Within DFT-HSE06, AcBiCr2O6 [R3] is found to have a maximum absolute local magnetic moment on Cr (atomic-sphere integration) of 2.43 μB.